Simulation summary

Calculations on the elementary step H2O* → OH* + H* on the Ru(0001) surface precovered by 1.9 chd nm⁻² (1.59 nm² cell, chd: 1,3-cyclohexadiene) with rev-vdW-DF2 yield an oxygen-hydrogen distance in the activated complex (bond being broken) of 1.43 Å, an abs(ν_imag) at the TS, rigid slab of 1147 1/cm, a net Bader charge on the adsorbate in the activated complex of -0.41 e and a zero-point energy correction to the forward activation energy of -0.20 eV.
With rev-vdW-DF2, we obtain for the reaction CH3OH* → CH3O* + H* on Ir(111) precovered with 1.9 hfac per nm² (1.61 nm² cell, hfac: hexafluoroacetylacetonate) (remark: the barrier may be too high, as the path starts above the reactants' lowest state) an oxygen-hydrogen distance in the activated complex (bond being broken) of 1.45 Å, an abs(ν_imag) at the TS, rigid slab of 970 1/cm, a net Bader charge on the adsorbate in the activated complex of -0.14 e and a zero-point energy correction to the forward activation energy of -0.21 eV.